Si2GeC3 [Cm] (+1.6% biaxial (100) strain at constant perpendicular cell length) was studied in GGA-PBEsol, where its calculated lowest direct band-gap energy E_dir equals 1.573 eV.